Q: What does r²SCAN give for interstitial N at the coincidence interface of Si-terminated CoSi2(111) with β-Si3N4(0001) (one solute atom per 0.49 nm², matched at 4:1 surface cells, rotated by 0°, Si3N4 strained by -1.2% and -1.2%) (remark: not checked against measurements; an idealized interface, with no sites tried inside the Si3N4; depends on the coverage, as the cell is narrow; may not be fully relaxed; the fracture surfaces are metastable)?
A: The free-surface segregation energy from its most stable form, which pushes one Co off its site into an interstice, in bulk CoSi2 (negative if bound) (solute on the CoSi2 fracture surface) is -0.92 eV.

Task: estimate the r²SCAN result for interstitial C at the coincidence interface of Si-terminated CoSi2(111) with Ru(0001) (one solute atom per 0.86 nm², matched at 7:13 surface cells, rotated by 5.2°, Ru strained by 2% and 2%) (remark: not checked against measurements; an idealized interface, with no sites tried inside the Ru; it's nearly two separate defects in one place; the conductor would break within itself first).
Answer: free-surface segregation energy from its most stable form, which pushes one Co off its site into an interstice, in bulk CoSi2 (negative if bound) (solute on the CoSi2 fracture surface) -1.06 eV